Computed values

We ran HSE06-D3(BJ)//r2SCAN+rVV10 on the reaction SiH2* → SiH* + H* (decomposition of an adsorbed fragment; the group's H moves to a surface Si atom that is bonded to its site) bridging neighbouring atoms of two dimers in one row (Si and Si) on otherwise clean Si(001) surface in its 2×1 reconstruction under −3.0% in-plane strain (cell cross-section 2.22 nm² parallel to the surface) (remark: r2SCAN+rVV10 missed its lab check on barriers; a spin crossing wasn't calculated; a state with two lone dangling bonds may have a lower, spin-polarized form; its electronic state is in doubt) and found that its reverse activation barrier E_a(rev) is 0.94 eV.